PdBaP, (11$\bar{2}$0) slab, about 8 Å thick (on the ordered crystal's own axes) by DFT (r2SCAN) => work function Φ 3.13 eV
AlHf, (110) slab, about 12 Å thick by DFT-PBEsol => work function Φ 3.30 eV
ZnAu$_{2}$Ni (P4mm), (110) surface, 8.1 Å film by DFT-PBEsol => work function Φ 4.97 eV
In$_{2}$AuPd$_{8}$ (C2/m), (001) surface, 6.0 Å film by DFT (r2SCAN) => work function Φ 4.40 eV
Zn$_{5}$Zr$_{2}$Sc (I4/mmm), (100) surface, 4.4 Å film by DFT (LDA) => work function Φ 3.73 eV
NbTa$_{2}$P (Cmcm), (010) surface, 9.6 Å film by r2SCAN+SOC => work function Φ 4.36 eV
TiZrMg$_{2}$, (110) slab, about 8 Å thick, with Zn for the outermost Mg by DFT-PBEsol => work function Φ 3.71 eV
GaAuMg$_{2}$Sr (I4mm), (100) surface, 4.4 Å film by optB88-vdW => work function Φ 3.11 eV
ZrSc$_{3}$ (P6$_{3}$/mmc), (0001) surface, 7.6 Å film by DFT (r2SCAN) => work function Φ 3.80 eV
Sn$_{2}$Zn$_{2}$Y (Cmcm), (001) surface, 4.3 Å film by DFT-PBEsol => work function Φ 4.31 eV
PtTa$_{2}$ (I4/mcm), (101) surface, 12.0 Å film by DFT-PBEsol => work function Φ 4.59 eV
VNbTi (P4/nmm), (110) surface, 6.7 Å film by SCAN+rVV10 => work function Φ 4.69 eV